Computed values

Formula, Symmetry, System, Method, Result
Br1 Cl4 I1 Tl2 Zr1, Cm, -, PET-OMat-S (machine-learned potential), mean atomic volume 35.6 A^3/atom
Hg2PtCu3, P-3m1, -, PET-OMat-S (machine-learned potential), formation energy 0.08 eV/atom
Ta4 V1, R-3m, -, GGA-PBEsol, electron-phonon resistivity at 300 K 22.6 μΩ·cm
B4PAsSb2, Pmm2, at 12 GPa, r²SCAN, min. optical phonon freq. at Γ (imag. as negative) 112.7 cm⁻¹; mean phonon thermal conductivity κph at a temperature of 300 K 199.2 W/m-K; isotropic average of the lattice thermal conductivity tensor at 300 K in the absence of isotopic disorder 239.2 W/m-K